| formula | system | theory | remark | result |
|---|---|---|---|---|
| complexation reaction [WO2(C2HO4)(C2H2O4)(OH)(H2O)] + C2H2O4 ⇌ [WO2(C2HO4)2(C2H2O4)(H2O)] + H2O in aqueous medium | ligand, in any protonation state: oxalate | ωB97M-V/SMD//B3LYP-D4 with no outer waters | not checked against measurements, and ωB97M-V/SMD's mean absolute error on binding constants is 9.3 log units | logarithm of the equilibrium constant (log_10 K) at 25 °C -3.7; standard Gibbs free energy change for the reaction at 25 °C 20.9 kJ mol⁻¹ |
| fluorinated α-Al2O3(0001) with 10.2 F/nm² | top Al atom (originally bonded to 3 F and 3 O) carrying 3 C2H5 (the surface has 3 F fewer), in a rebuilt form of the surface, 1.37 nm² cell | r²SCAN+rVV10 | a state may be metastable; the surface has many rebuilt forms, and lower ones may exist | displacement of the Al atom away from the surface 0.70 Å |
| the aqueous cleavage of the Ga-N bond of Ga(NH2)2(NH3)-NHGa(NH2)2(NH3) (a cluster model of GaN) by H3PO4 | 3 further explicit waters, etchant at 1 mol/L, a path on which the metal first binds the new group | ωB97M-V/SMD//B3LYP-D4 | this method missed its lab check; the metal has fewer neighbors than in many solids, so may react far more easily than its film; the metal may hold too few waters; ωB97M-V's barriers on metals are below measured ones; forms with a further bridge, which can be much lower, were left out | gas-phase ΔE_el part of the activation Gibbs energy at 25 °C 44.3 kJ mol⁻¹; continuum solvation contribution to the Gibbs energy of activation at 25 °C 3.6 kJ mol⁻¹; ΔZPE term of the free-energy barrier ΔG‡ at 25 °C -5.5 kJ mol⁻¹; thermal enthalpy contribution to the Gibbs free energy of activation at 25 °C -0.1 kJ mol⁻¹; -TΔS term in the Gibbs free energy barrier at 25 °C -0.3 kJ mol⁻¹ |
| acetylacetone (enol) adsorbed on α-cristobalite SiO2(101) with 4.9 NH2 per nm² | coverage 0.61 per nm², intact | rev-vdW-DF2//r²SCAN+rVV10 | not checked against measurements; the surface is metastable, as it has a lower form | adsorption energy (negative if bound) -0.58 eV |